Computed values

## amorphous In-Ga-Zn oxide (In:Ga:Zn = 1:1:2), In atom (neighbours O at 2.07, 2.07 and 2.12 Å; nearest metal Zn at 2.99 Å; 3.38 Å from the defect) with the most spin in its sphere at an O vacancy holding one H (charge 0; as H on metal; the missing O was bonded to 3 In and 1 Zn; nearest metals Zn at 1.9 Å, In at 2.2 Å, In at 2.8 Å, In at 3.4 Å and Zn at 3.8 Å)
LAK on r2SCAN geometries results
remark: a learned potential made the glass; this form is never the stable one in HSE06
site-projected s spin magnetisation (PAW sphere): 0.132 electrons
spin-up minus spin-down p occupancy of the atom's PAW sphere: 0.099 electrons
d-projected spin population within the atomic PAW sphere: -0.001 electrons

## free-standing HfO2 slab (parent phase: monoclinic P21/c, orientation: (011), cation layers: 8), exchange of one O for 2 F on both faces, 2 per face per 37 Å² cell
r2SCAN+rVV10 results
remark: not checked against measurements
surface energy (mean of both faces, relative to the crystal and free HF and H2O at 0 K): -0.31 J m⁻²
excess energy over the bulk monoclinic (P21/c) polymorph and free HF and H2O molecules at 0 K: -90.5 meV per cation
oxygen-to-fluorine substitution energy of the bare film per O replaced by 2 F (reactant HF, byproduct H2O, negative if favorable): -2.670 eV
magnitude of the vacuum-level step across the film: 0.00 eV
ionization energy shift with respect to the bare film (referenced to the bulk band edge, average of both faces): 3.40 eV

## gaseous VO(OH)⁻, quartet, anion of: hydroxooxovanadium
r2SCAN-D4//ωB97X-D3(BJ) results
remark: the doublet is spin-contaminated, so the true gap may differ much
electronic energy difference E(doublet) − E(quartet): 0.40 eV

## orthorhombic (Pca2_1) Hf0.5Zr0.5O2(111) ferroelectric capacitor with Ru(0001) electrodes at zero bias, 6 cation planes thick, ordered alloy, hcp Ru strained to fit the film, abrupt single-domain model, polarization counted from cubic fluorite, with 1/2 O removed and 1/2 F added for each outermost cation at its top interface, polarized toward the top interface
LDA on r2SCAN+rVV10 geometries results
remark: the same calculation in HSE06 missed its lab check
electron SBH at the interface on the tail side of the polarization vector: 1.46 eV
electron Schottky barrier height with polarization pointing toward the interface: 1.55 eV
Φ_p (P pointing away from the interface): 2.48 eV
p-type SBH (polarization into the interface): 2.39 eV

## Si(100)-(2×1), with one F on each dimer atom, etch step (*Si)2SiF2 → the surface without it + SiF2(g) (SiF2 leaving; once the site has reacted with 1 F2), 1.18 nm² cell
transition-state theory on r2SCAN+rVV10 results
remark: this method missed its lab check on barriers; the products lie above the transition state; the saddle may be that of another motion
log10 of the rate constant of the barrier-crossing step at 25 °C, with k in s⁻¹: -34.3
log10 of the rate constant of the barrier-crossing step at 250 °C, with k in s⁻¹: -13.0
log10 of the rate constant of the barrier-crossing step at 600 °C, with k in s⁻¹: -1.6

## CNH on the mixed hafnium/nitrogen-terminated HfN (100) surface
r2SCAN+rVV10//rev-vdW-DF2 results
remark: the same calculation in rev-vdW-DF2 missed its lab check; the program warned about an electronic state
energy of formation from CH4(g), NH3(g) and H2(g): 1.86 eV

## amorphous InGaZnO4 of low density (5.24 g/cm³), O atom (bonded to 1 In and 3 Zn; to 2 In and 2 Zn without the defect; 3.87 Å from the defect) at an O vacancy (charge 0; the missing O was bonded to 1 In, 1 Ga and 1 Zn; nearest metals Ga at 1.4 Å, Zn at 1.8 Å, In at 2.2 Å, Zn at 3.0 Å and In at 3.5 Å)
LAK on r2SCAN geometries results
remark: such values missed their lab check; a learned potential made the glass
electric quadrupole coupling constant C_Q of the O-17 nucleus: -2.52 MHz

## non-crystalline In–Ga–Zn oxide with [In]:[Ga]:[Zn] = 2:2:1, O atom (bonded to 2 In, 1 Ga and 1 Zn; 3.89 Å from the defect) at interstitial H (charge -1; as H on metal; nearest metals Zn at 1.6 Å, In at 1.9 Å, In at 3.0 Å, Zn at 3.3 Å and Zn at 3.3 Å)
DFT-r2SCAN results
remark: not checked against measurements; a learned potential made the glass; usually not the lowest form at this charge; includes a lasting rearrangement of the glass; without the cell's charged background, about 0.2 eV higher per unit of positive charge; with the core hole its sign may differ
ΔE_B(O 1s, initial state) with respect to the pristine-film O average: 0.07 eV
O 1s BE shift (initial state only, same atom, defective minus pristine): -0.18 eV

## adsorbed NF3 on the hydroxylated (-111) surface of monoclinic ZrO2, with 4.5 bridging OH groups per nm², coverage 0.75 per nm², reacted: split into NO (with O from the surface, unbound) and 3 × F (on Zr), 3 F-N bonds opened
r2SCAN+rVV10 results
remark: not checked against measurements; other products may be lower
energy of reactive adsorption from the gas phase, negative for exothermic adsorption: -5.49 eV

## the reaction CH2CHCCH2* → CH2CCHCH* + H* on Ir(111)
rev-vdW-DF2 results
C-H separation at the saddle point for the dissociating bond: 1.50 Å
magnitude of the imaginary frequency at the transition state in the rigid-slab approximation: 755 1/cm
total net Bader charge of the adsorbed species in the TS geometry: -0.36 e
ZPE correction to the forward barrier: -0.14 eV

## vapor-phase conversion of TaF5 and SiH3 into TaF4 and SiH3F by an abstraction mechanism
r2SCAN-D4//ωB97X-D3(BJ) results
remark: the same calculation in ωB97M-V missed its lab check on transition metals' reaction enthalpies; strong spin-orbit coupling is left out
reaction enthalpy ΔH_r (298 K): -26.1 kJ mol⁻¹

## unpassivated, adsorbate-free Si(001) surface, 2×1, reaction SiH2Cl2(g) → SiHCl2* + H* (dissociative adsorption; SiHCl2 goes to the P atom and H to the Si atom) at the two atoms of one dimer (bare Si and bare P), surface cell area 2.36 nm²
transition-state theory on HSE06-D3(BJ)//r2SCAN+rVV10 results
remark: r2SCAN+rVV10 missed its lab check on barriers; a lower path may exist; its electronic state is in doubt
log10(rate/s⁻¹) per free site from the gas at 1 Torr, 400 °C: 0.8
log10(rate/s⁻¹) per free site from the gas at 1 Torr, 600 °C: 1.0
log10(rate/s⁻¹) per free site from the gas at 1 Torr, 800 °C: 1.1
log10(rate/s⁻¹) per free site from the gas at 1 Torr, 1000 °C: 1.2
log10 k (s⁻¹) for barrier crossing from the adsorbed state, 400 °C: 6.9
log10 k (s⁻¹) for barrier crossing from the adsorbed state, 600 °C: 7.9

## H2Se on unpassivated CoSi2(111), Si-Co-Si trilayer-terminated, molecular adsorption, coverage 0.91 nm⁻²
r2SCAN+rVV10 results
remark: at best metastable, as a reacted form is lower in r2SCAN+rVV10
deformation energy of the substrate: 0.30 eV
adsorbate distortion energy: 0.02 eV
adsorbate-surface interaction energy relative to the deformed fragments: -1.22 eV
E_c^nl contribution to E_ads: -0.23 eV
adsorption ΔZPE: 0.08 eV
highest adsorbate harmonic frequency: 2215 1/cm

## copper dialuminide (space group I4/mcm), isolated 2.83 nm thick (110) slab, 27-atomic-layer slab, both surfaces Al-terminated, unrelaxed spacing of 0.77 Å to the subsurface Cu layer, T = 300 K, transport along [001]
DFT-r2SCAN results
remark: not checked against measurements
width-normalised Sharvin conductance G_Sh/W: 36.4 G₀/nm
G_ballistic/A: 0.997 ×10¹⁵ S/m²
per-area ballistic conductance ratio (G/A)/(G/A)_bulk: 0.894
σ/σ_bulk (same constant τ): 0.784

## V_O + 2 N (replacing 2 O beside the vacancy) near the a-InGaZnO4/a-SiO2 interface (model no. 2), at a depth of 0.5 Å in amorphous InGaZnO4 from interface 1
DFT-HSE06 results
remark: one site in one model; includes a wider rearrangement of the stack; a lower structure may be missing; not checked against measurements
reaction energy of passivation referenced to N2 and O2 molecules (exothermic < 0), Fermi level at amorphous InGaZnO4 mid-gap: 9.20 eV

## clean Rh(111), surface Rh atom (bonded to 9 Rh, and to W of the adsorbate; 0.1 Å above the adsorbate-free surface's top heavy atom) beside intact adsorbed WF6, surface coverage 1.01 nm⁻²
r2SCAN+rVV10 results
d_min(Rh–Rh): 2.69 Å
longest Rh–Rh bond: 2.75 Å
distance from surface Rh to the bonded W atom of the adsorbate: 2.35 Å

## hydrogen-terminated diamond (111) surface with one H on each surface C, gain peak (mostly the C-H stretch of CH bonded to three C) in the infrared difference spectrum (after less before, reacting groups only, field normal to the surface, 20 cm-1 line width) of the step C-H* + MoO2Cl2 → C-MoO2Cl* + HCl, 0.9 nm² supercell
r2SCAN+rVV10 results
remark: not checked against measurements; the product may have lower forms
ΔI_IR gained per cell (equal-height single line): 4.5 km/mol

## a-HfO2/a-SiO2 stack, O atom (bonded to 2 Si at 1.64 to 1.81 Å and 1 Hf at 2.21 Å; 2.2 Å from the defect's centre; 1.8 Å into the amorphous SiO2 from the interface) at interstitial H (charge -1; 0.9 Å into the amorphous SiO2 from the interface) in a stack
HSE06 ΔSCF results
remark: atoms' shifts narrowly missed their lab check; one small model of the interface
O 1s binding energy shift with respect to the same atom without the defect: 1.31 eV

## amorphous Si3N4 with 4.3 NH2 and 4.3 NH per nm², reaction N-H* + Hf(MeCp)2Me2 → N-Hf(MeCp)2Me* + CH4 (Hf(MeCp)2Me2 = dimethylbis(methylcyclopentadienyl)hafnium) at a full inhibitor layer of acetylacetone (enol) (bound by Hacac + NH2* → C5H7O2* + NH3; 3.4 per nm²), less one molecule per cell,, 1.16 nm² cell
HSE06-D3(BJ)//r2SCAN+rVV10 results
remark: not checked against measurements; a spectator ligand has slipped on or left its metal; its edge-sharing tetrahedra may be unusually reactive; one patch of a glass that a learned potential made; the slab has a lower form
reaction energy to the adsorbed products, relative to the separated reactants: 1.22 eV

## solid C6H18Ge2S (SMILES [CH3][Ge]([CH3])([CH3])[S][Ge]([CH3])([CH3])[CH3]), molecular solid, C2/c, 2 f.u. per primitive cell, assumed isostructural with the silicon analogue
rev-vdW-DF2 results
remark: this method missed its lab check on differences between like compounds; melting and decomposition are ignored; this functional's sublimation energies depend on the pseudopotentials
decadic logarithm of the saturation pressure p_sat in Pa at -25 °C: -0.3
decadic logarithm of the saturation pressure p_sat in Pa at 25 °C: 2.4
decadic logarithm of the saturation pressure p_sat in Pa at 75 °C: 4.3
subl. temp. (VP = 1 mmHg): 293 K

## elementary step CH2C(CH2)CH2O* + * → CH2C(CH2)CHO* + H* on Ru(10-11)
harmonic transition-state theory on r2SCAN+rVV10//rev-vdW-DF2 results
remark: the same calculation in rev-vdW-DF2 missed its lab check on barriers; the saddle is mainly another motion than the bond's breaking
log10 of the rate constant of the forward reaction in s⁻¹ at 200 °C: 8.6
log10 of the rate constant of the forward reaction in s⁻¹ at 300 °C: 9.3
log10 of the rate constant of the forward reaction in s⁻¹ at 400 °C: 9.8
log10 of the reverse rate constant in s⁻¹ at 300 °C, per site at unit coverages: 2.4

## ScAl (space group Pm-3m), O at a vacancy trap on the Al sublattice, O adjacent to 1 Al and 4 Sc
DFT-r2SCAN results
nearest O–Al separation: 1.84 Å
nearest O–Sc separation: 2.20 Å
d(O–nearest occupied ideal Al site): 1.62 Å
O displacement from the center of the nearest Al vacancy: 1.8 Å

## CH3CH2CH2CH3 on the (111) surface of platinum
rev-vdW-DF2 results
remark: this method missed its lab check
adsorption energy ΔE_ads (exothermic negative): -0.56 eV
formation energy ΔE_f with respect to gaseous CH4 and H2: 1.39 eV

## an isolated pair of neutral Ag and Lu atoms, lowest electronic state found, classical scattering by the repulsive part of the potential, by centre-of-mass energy
scalar-relativistic CCSD(T) results
remark: not checked against measurements
σ_MT(E = 100 eV): 5.01 Å²
σ_MT(E = 300 eV): 3.27 Å²

## amorphous SiO2 with 4.1 OH/nm², isopropanol adsorbed, 1.45 nm² supercell, gas pressure 10 Pa
transition-state theory on r2SCAN+rVV10 results
remark: not checked against measurements; one patch of a glass that a learned potential made; the slab has a lower form
log₁₀ of the equilibrium fractional surface coverage of the undissociated molecule at 250 °C, reactions excluded: -3.3

## gaseous Ru(allyl)Br(CO)3, name: (allyl)bromotricarbonylruthenium
ωB97M-V//ωB97X-D3(BJ) results
rms radius of the added electron's orbital after rearrangement of the anion: 2.0 Å

## gas-phase negative ion formation via e⁻ + SiH2 → SiH⁻ + H
ωB97M-V//ωB97X-D3(BJ) results
remark: not checked against measurements
thermochemical threshold E_th(0 K): 2.15 eV

## first transition state in the aqueous cleavage of the Ge-O bond of Ge(OH)3-OSiH3 (a cluster model of SiGe's oxide) by HF2⁻ with NH4⁺, 3 further explicit waters, etchant at 1 mol/L, its parts already together, associative path; at this point: Ge-F forms
B3LYP-D4/C-PCM results
Ge(central)–O(leaving) bond length: 1.794 Å
imaginary frequency (absolute value): 92 1/cm
length of the partially formed Ge-F bond: 2.478 Å
entering group–reaction centre–leaving group angle: 172 °

## H_i in the Mo(110)-electrode/amorphous Al2O3/Mo(110)-electrode stack with 6.2 nm⁻² of excess O, 1.1 angstrom from the electrode's outer atomic plane at interface no. 1, 8.9×10¹³ per square centimetre
DFT-r2SCAN results
remark: one site in one model
number of electrons the electrode gains from the defect, from Bader analysis: -0.45
nearest-neighbour distance of the H atom (H–Mo): 1.89 Å
net Bader charge of the H atom: -0.50 e

## a single Ru adatom at an A step (with a square microfacet) of Co(0001)
transition-state theory on RPBE results
remark: the same calculation in r2SCAN+rVV10 missed its lab check on barriers; the prefactor is assumed, and may be tenfold off
k_ex,down per path (T = 25 °C): 5.9e+09 s⁻¹
k_ex,down per path (T = 100 °C): 1.9e+10 s⁻¹
k_ex,down per path (T = 250 °C): 7.1e+10 s⁻¹

## tetragonal (P42/nmc) HfO2 with Zr on 75% of the cation sites, with the dopants filling adjacent cation planes in turn, normal to the polar phase's b axis, stress-free, Zr24Hf8O64 cell
DFT-HSE06 results
calculated bandgap energy (counting any defect levels): 5.85 eV

## Rh2Si (space group Pnma), J ∥ [010] on (101), single crystal, Fuchs-Sondheimer-type diffuse surfaces with p = 0
r2SCAN + a Boltzmann size-effect model results
remark: not checked against measurements; its bulk resistivity comes from a calculation that missed its lab check
thin-film resistivity at 295 K and 5 nm thickness: 82.6 μΩ-cm
thin-film resistivity at 295 K and 10 nm thickness: 72.6 μΩ-cm
thin-film resistivity at 295 K and 20 nm thickness: 67.8 μΩ-cm